Computed values

AsH₃/Mo(110), clean surface, coverage 0.89 per nm², intact
functional: r2SCAN+rVV10
remark: at best metastable, as a reacted form is lower in r2SCAN+rVV10
net charge of the adsorbed species by Bader partitioning: 0.00 e
change in work function on adsorption (ΔΦ): -0.48 eV

Ru(CH3C(CH)CHC(CH2)CH3)(EtCp) adsorbed on Ru(0001)
functional: rev-vdW-DF2
remark: some starts fell apart, so it may be short-lived
net charge of the adsorbed species by Bader analysis: -0.46 e
ΔΦ upon adsorption (1 adsorbate per 1.59 nm²): -1.26 eV
highest unscaled harmonic adsorbate frequency ω_max: 3150 cm-1

HBr on the α-cristobalite SiO₂(101) facet with 4.9 F atoms per nm², coverage 0.61 per nm², intact
functional: r2SCAN+rVV10
net charge of the adsorbed species by Bader partitioning: 0.02 e
vacuum energy level shift on adsorption: -0.02 eV